Simulation summary

| Compound | Symmetry | Case | Theory | Result |
|---|---|---|---|---|
| HfTi2N2O | I4mm, no. 107 | -4.5% (001) biaxial strain | DFT-PBEsol | density of states within about 0.2 eV of the Fermi energy 0.343 states/eV per atom |
| WTiAl10 | P312, no. 149 | -1% strain applied along the [0001] axis | DFT-PBE | calculated band-gap energy 0.00 eV |
| NaCrS2O8 | C2/m | - | DFT-r2SCAN | highest spin moment of any atom 2.870 Bohr magnetons |
| In3PAsSb | P3m1, no. 156 | - | PET-MAD-S 1.6 (machine-learned potential) | lowest optical phonon frequency at Γ (imaginary shown as negative) 37.60 cm^-1 |
| GeHfO4 | P-6m2, no. 187 | - | DFT-PBE | me* 0.77 mₑ |
| PdNi | P-6m2, no. 187 | +1.5% (10-10) biaxial strain | CHGNet 0.3.0 (machine-learned potential) | average volume per atom 13.5 Å^3/atom |
| BiLaO3 | Pmm2, no. 25 | - | WC | calculated band-gap energy 1.17 eV |
| MgZn2Te3 | Imm2, no. 44 | - | DFT-r2SCAN | lattice constant a 4.393 angstrom; cell parameter along the b axis 13.22 angstrom; length of lattice vector c 6.252 angstrom; D_calc 4.918 g/cm3; average nearest-neighbor distance ⟨dNN⟩ 2.671 angstrom; shortest bond length from Mg to its first coordination sphere 2.771 angstrom |
| ordered Ga0.2Al0.8As | Cm, no. 8 | - | DFT-PBEsol | average volume per atom 22.9 Å^3/atom |
| ordered Sc0.5In0.5N | R-3m, no. 166 | - | DFT (LDA) | directional harmonic mean hole mass ⟨1/mh*⟩⁻¹ 0.398 mₑ |
| ordered Sn0.5Ge0.5 | I-4m2, no. 119 | +2% strain applied along the [110] axis | DFT-PBEsol | average volume per atom 22.8 Å^3/atom |
| MnNi2Zn | Pmmm, no. 47 | shear strain of +3% between the [010] and [100] directions | PBE+rVV10L | net spin moment 1.08 μB per atom |